Simulation summary

Task: estimate the r2SCAN result for In4NP2As (R3m) (pressure: 4 GPa).
Answer: lowest optical phonon frequency at Γ (imaginary shown as negative) 33.30 1/cm

Task: estimate the PBEsol result for GaAl3P3As (P3m1).
Answer: lowest optical phonon frequency at Γ (imaginary shown as negative) 63.73 1/cm, ε_∞ (isotropic average) 9.201 and long-wavelength refractive index n_∞ averaged over polarisation directions 3.033

Q: What does PBEsol give for double perovskite ScBa2SbO6 (ε_biax = +2.25% in the (001) plane)?
A: The lowest optical phonon frequency at Γ (imaginary shown as negative) is 84.54 1/cm, the ε_∞ (isotropic average) is 4.631, the long-wavelength refractive index n_∞ averaged over polarisation directions is 2.152 and the birefringence n_∥ − n_⊥ relative to the optic axis is 0.009.

Q: What does PBEsol give for Bi3Pd2Fe2Zr4Sb (C2) (in the Zr4Fe2Ni2Bi3Sb lattice)?
A: The lowest optical phonon frequency at Γ (imaginary shown as negative) is 85.46 1/cm.

Q: What does EAM (force field) give for the Pt-Au compound Pt5Au (P4/mmm) (ε_biax = +2.4% in the (001) plane)?
A: The lowest optical phonon frequency at Γ (imaginary shown as negative) is 52.00 1/cm.

Q: What does vdW-DF-cx give for solid hydrogen peroxide (HO) (P41212)?
A: The lowest optical phonon frequency at Γ (imaginary shown as negative) is 110.0 1/cm.

In experiments on unstrained La2O3 (P-3m1), the electronic permittivity is 4 (refractive index squared) and the refractive index is 2.03 (at 589 nm).
Task: estimate the PBEsol result for hexagonal La2O3 (P-3m1) (-0.75% uniaxial strain along [1-100]).
Answer: lowest optical phonon frequency at Γ (imaginary shown as negative) 103.4 1/cm, ε_∞ (isotropic average) 4.885 and long-wavelength refractive index n_∞ averaged over polarisation directions 2.210

Q: What does r2SCAN give for the scandium aluminum oxide Sc3AlO6 (R-3)?
A: The lowest optical phonon frequency at Γ (imaginary shown as negative) is 175.1 1/cm, the ε_∞ (isotropic average) is 4.006, the long-wavelength refractive index n_∞ averaged over polarisation directions is 2.002 and the birefringence n_∥ − n_⊥ relative to the optic axis is -0.013.

Q: What does HSE06 give for the Sr-Ni-Ag-Ga compound SrNiAgGa (R3m)?
A: The lowest optical phonon frequency at Γ (imaginary shown as negative) is 75.29 1/cm.

Task: estimate the vdW-DF3-opt2 result for the V-Ga compound VGa (Cmcm).
Answer: lowest optical phonon frequency at Γ (imaginary shown as negative) 14.22 1/cm

Q: What does HSE06 give for ordered Rb0.5K0.5F (Fm-3m)?
A: The lowest optical phonon frequency at Γ (imaginary shown as negative) is 114.5 1/cm.

Task: estimate the PBEsol result for antiperovskite SnSr3O.
Answer: lowest optical phonon frequency at Γ (imaginary shown as negative) 85.85 1/cm

Task: estimate the PET-OMAD-S (machine-learned potential) result for ordered Mg0.25Zn0.75S0.5Te0.5 (R3m).
Answer: lowest optical phonon frequency at Γ (imaginary shown as negative) 27.41 1/cm

Task: estimate the r2SCAN+rVV10 result for the lead mercury sulfide PbHgS2 (Amm2) (in the PbSnS2 lattice).
Answer: lowest optical phonon frequency at Γ (imaginary shown as negative) -73.06 1/cm

Task: estimate the MACE-MPA-0 (machine-learned potential) result for Al3BN3Sb (P3m1).
Answer: lowest optical phonon frequency at Γ (imaginary shown as negative) 52.51 1/cm

Task: estimate the PBEsol result for the Ti-Cu compound TiCu3 (Pm-3m).
Answer: lowest optical phonon frequency at Γ (imaginary shown as negative) 139.6 1/cm